First-principles data

According to r²SCAN-D4/SMD//B3LYP-D4, the aqueous cleavage of the Si-H bond of Si-H at a corner of a ten-atom cage cut from silicon and capped with H, as on a (111) face (a cluster model of silicon) by water (3 further explicit waters, in pure water, associative path) (remark: this method missed its lab check) has a ΔG of the reactant complex vs. separated reactants (25 °C) of 18.6 kJ mol⁻¹, a free energy of the adduct intermediate relative to the isolated reactants at 25 °C of 107.1 kJ mol⁻¹, a Gibbs energy ΔG of the second TS (silicon–hydrogen bond cleavage and 2 hydrogen transfers) relative to the separate reactants at 25 °C of 125.1 kJ mol⁻¹ and a ΔG(separated reactants → product complex) at 25 °C of -26.7 kJ mol⁻¹.
At the r²SCAN-D4/SMD//B3LYP-D4 level, the aqueous cleavage of the Si-O bond of Si(CH3)3-OSi(OH)3 (a cluster model of a silylated oxide or low-k film) by water (helped by H3PO4) (extra explicit H2O: 3, etchant: 1 mol/L, pathway: direct, no adduct) (remark: this method missed its lab check) shows a ΔG of the reactant complex vs. separated reactants (25 °C) of 18.6 kJ mol⁻¹, a Gibbs free energy of the transition state (Si–O formation, Si–O cleavage and 2 H transfers) relative to the separated reactants at 25 °C of 95.8 kJ mol⁻¹ and a ΔG(separated reactants → product complex) at 25 °C of 12.1 kJ mol⁻¹.
According to ωB97M-V/SMD//B3LYP-D4, Si-Si bond scission (Si cluster model: Si(SiH3)(OH)2-SiH3, etchant: HF + H3O⁺, solvent: water) (associative route in 1 M pre-associated etchant with 3 extra explicit solvent waters) (remark: this method missed its lab check) has a ΔG of the reactant complex vs. separated reactants (25 °C) of 24.7 kJ mol⁻¹, a Gibbs free energy of the first transition state (Si-F bond formation and H transfer) relative to the separated reactants at 25 °C of 75.9 kJ mol⁻¹, a free energy of the adduct intermediate relative to the isolated reactants at 25 °C of 63.9 kJ mol⁻¹, a G(TS2) − G(separated reactants) for Si–Si breaking with 2 H transfers at 25 °C of 87.6 kJ mol⁻¹ and a ΔG(separated reactants → product complex) at 25 °C of -109.4 kJ mol⁻¹.
According to LC-ωPBE-D3(BJ)/SMD//B3LYP-D4, the aqueous cleavage of the Si-Si bond of SiH(OSiH3)2-SiH3 (a cluster model of silicon's native oxide) by F⁻ (explicit solvation by 3 further H2O, 1 mol dm⁻³ etchant, by an associative mechanism) (remark: this method missed its lab check) has a ΔG of the reactant complex vs. separated reactants (25 °C) of 40.8 kJ mol⁻¹, a first transition-state free energy referenced to the reactants at infinite separation (silicon–fluorine bond formation, 25 °C) of 47.5 kJ mol⁻¹, a relative free energy ΔG of the adduct IM1 at 25 °C (separated reactants taken as zero) of 32.1 kJ mol⁻¹, a G_rel of intermediate 2 after bond scission and attachment of a new group to the center (25 °C, reference: separated reactants) of 61.1 kJ mol⁻¹, a free energy of the Si–O bond-forming transition state TS3 relative to the isolated reactants at 25 °C of 75.6 kJ mol⁻¹ and an INT3 free energy at 25 °C referenced to infinitely separated reactants (after bond scission, with a new group on the reaction center) of 72.5 kJ mol⁻¹.
According to ωB97M-V/SMD//B3LYP-D4, the aqueous-phase oxidation of the silicon–germanium bond in Si(GeH3)(OH)2-GeH3 (a model cluster for SiGe) using H2O2 as the oxidant along with HF (microsolvated by 3 additional waters, 1 M etchant with its components preassociated, oxidation via a stepwise route) (remark: this method missed its lab check) has a ΔG of the reactant complex vs. separated reactants (25 °C) of 13.2 kJ mol⁻¹, a Gibbs free energy of the first transition state (Si-O bond formation and 3 H transfers) relative to the separated reactants at 25 °C of 79.9 kJ mol⁻¹, a free energy of the adduct intermediate relative to the isolated reactants at 25 °C of 50.3 kJ mol⁻¹, a ΔG(TS2) vs. separated reactants (Ge–O forming, Si–Ge and O–O breaking, H transfer, 25 °C) of 92.1 kJ mol⁻¹ and a ΔG(separated reactants → product complex) at 25 °C of -461.2 kJ mol⁻¹.
According to LC-ωPBE-D3(BJ)/SMD//B3LYP-D4, HF-facilitated water attack on cluster-modeled SiO2 (Si(OH)3-OSiH3) with Si-O bond rupture in an aqueous medium (explicit solvation by 3 further H2O, 1 mol dm⁻³ etchant, by an associative mechanism) (remark: this method missed its lab check) has a ΔG of the reactant complex vs. separated reactants (25 °C) of 28.8 kJ mol⁻¹, a first transition-state free energy referenced to the reactants at infinite separation (silicon–oxygen bond formation, 25 °C) of 66.9 kJ mol⁻¹, a relative free energy ΔG of the adduct IM1 at 25 °C (separated reactants taken as zero) of 62.2 kJ mol⁻¹, a free energy of intermediate 2 (an adduct) with respect to the isolated reactants at 25 °C of 87.8 kJ mol⁻¹, a G_rel of the 3rd intermediate (adduct, T = 25 °C, zero at isolated reactants) of 82.0 kJ mol⁻¹ and a ΔG(separated reactants → product complex) at 25 °C of 41.3 kJ mol⁻¹.
According to LC-ωPBE-D3(BJ)/SMD//B3LYP-D4, the aqueous reaction in which HO2⁻ oxidizes the silicon–silicon bond of SiF2-Si on an edge of the hydrogen-capped ten-silicon cage representing the silicon (100) face (1 M etchant, +3 explicit H2O, multi-step oxidation) (remark: this method missed its lab check) has a ΔG of the reactant complex vs. separated reactants (25 °C) of 30.6 kJ mol⁻¹, a free energy of the adduct intermediate relative to the isolated reactants at 25 °C of -38.0 kJ mol⁻¹, a relative Gibbs energy of TS2 at 25 °C (forming Si-O, breaking Si-Si and O-O, transferring H, separated reactants = 0) of 4.7 kJ mol⁻¹ and a ΔG(separated reactants → product complex) at 25 °C of -560.7 kJ mol⁻¹.
According to ωB97M-V/C-PCM//B3LYP-D4, the reaction of the HF2⁻ ion with Si(GeH3)(SiH3)(OH)-H (a cluster model of SiGe) in water that breaks the Si-H bond (explicit solvation by 3 further H2O, 1 mol dm⁻³ etchant, by an associative mechanism) (remark: this method missed its lab check) has a ΔG of the reactant complex vs. separated reactants (25 °C) of 22.4 kJ mol⁻¹, a first transition-state free energy referenced to the reactants at infinite separation (silicon–fluorine bond formation, 25 °C) of 47.5 kJ mol⁻¹, a free energy of the adduct intermediate relative to the isolated reactants at 25 °C of 30.2 kJ mol⁻¹, a Gibbs free energy of TS2 (Si–H bond cleavage with H transfer) relative to the separated reactants at 25 °C of 49.7 kJ mol⁻¹ and a ΔG(separated reactants → product complex) at 25 °C of -60.0 kJ mol⁻¹.